* CsN₇P₄ [Pnma, No. 62]: DFT (r2SCAN) principal component of the electric field gradient at the cesium site -6.88 ×10²¹ V/m², ηQ(Cs) 0.04, magnitude of CQ(Cs) 0.571 MHz, maximum cesium nuclear quadrupole resonance (NQR) frequency 0.122 MHz
* In₂S₄Sn [Pnma, No. 62]: DFT (r2SCAN) principal component of the electric field gradient at the tin site -11.7 ×10²¹ V/m², ηQ(Sn) 0.83
* LaCuP2 [Fmm2]: DFT (r2SCAN) principal component of the electric field gradient at the lanthanum site 1.81 ×10²¹ V/m², ηQ(La) 0.48, magnitude of CQ(La) 9.01 MHz, maximum lanthanum nuclear quadrupole resonance (NQR) frequency 1.88 MHz, principal component of the electric field gradient at the copper site 0.68 ×10²¹ V/m², ηQ(Cu) 0.21
* C₂LuO₆Tl [C2/c, No. 15]: DFT (r2SCAN) principal component of the electric field gradient at the thallium site 6.43 ×10²¹ V/m², ηQ(Tl) 0.02, principal component of the electric field gradient at the lutetium site -3.79 ×10²¹ V/m², ηQ(Lu) 0.54, magnitude of CQ(Lu) 320 MHz, maximum lutetium nuclear quadrupole resonance (NQR) frequency 66.4 MHz
* Br₂I₄NaU [C2, No. 5]: r²SCAN+U principal component of the electric field gradient at the sodium site -0.31 ×10²¹ V/m², ηQ(Na) 0.03, magnitude of CQ(Na) 0.772 MHz, maximum sodium nuclear quadrupole resonance (NQR) frequency 0.386 MHz, principal component of the electric field gradient at the bromine site 14.4 ×10²¹ V/m², ηQ(Br) 0.09
* Bi₂O₄SeY [P4/mmm, No. 123]: DFT (r2SCAN) principal component of the electric field gradient at the oxygen site -6.83 ×10²¹ V/m², ηQ(O) 0.87, magnitude of CQ(O) 4.23 MHz, maximum oxygen nuclear quadrupole resonance (NQR) frequency 1.14 MHz, principal component of the electric field gradient at the selenium site -27.9 ×10²¹ V/m², ηQ(Se) 0.00
* Ba₃Pd [Cmcm, No. 63]: r²SCAN+rVV10 principal component of the electric field gradient at the palladium site -9.14 ×10²¹ V/m², ηQ(Pd) 0.54, magnitude of CQ(Pd) 146 MHz, maximum palladium nuclear quadrupole resonance (NQR) frequency 41.6 MHz
* Br₆GaK₃Tl₂ [C2/m, No. 12]: r²SCAN+rVV10 principal component of the electric field gradient at the thallium site 0.59 ×10²¹ V/m², ηQ(Tl) 0.65, principal component of the electric field gradient at the gallium site 0.157 ×10²¹ V/m², ηQ(Ga) 0.27, magnitude of CQ(Ga) 0.651 MHz, maximum gallium nuclear quadrupole resonance (NQR) frequency 0.329 MHz
* MnCu4Zn [C2/m]: DFT (r2SCAN) principal component of the electric field gradient at the manganese site 1.94 ×10²¹ V/m², ηQ(Mn) 0.40, magnitude of CQ(Mn) 15.5 MHz, maximum manganese nuclear quadrupole resonance (NQR) frequency 4.51 MHz, principal component of the electric field gradient at the zinc site -0.90 ×10²¹ V/m², ηQ(Zn) 0.47
* Nb₂O₉P₂ [Cmce, No. 64]: DFT (r2SCAN) principal component of the electric field gradient at the niobium site -19.1 ×10²¹ V/m², ηQ(Nb) 0.13, magnitude of CQ(Nb) 148 MHz, maximum niobium nuclear quadrupole resonance (NQR) frequency 24.5 MHz, principal component of the electric field gradient at the phosphorus site 3.13 ×10²¹ V/m², ηQ(P) 0.91
* NiSb₂F₈·6H₂O [P2₁/c, No. 14]: r²SCAN+U+rVV10 principal component of the electric field gradient at the nickel site -1.80 ×10²¹ V/m², ηQ(Ni) 0.75, magnitude of CQ(Ni) 7.04 MHz, maximum nickel nuclear quadrupole resonance (NQR) frequency 3.84 MHz, principal component of the electric field gradient at the antimony site -35.7 ×10²¹ V/m², ηQ(Sb) 0.05
* Mg9Ni4In11 [Cmmm]: DFT (r2SCAN) principal component of the electric field gradient at the nickel site -0.55 ×10²¹ V/m², ηQ(Ni) 0.76, magnitude of CQ(Ni) 2.15 MHz, maximum nickel nuclear quadrupole resonance (NQR) frequency 1.17 MHz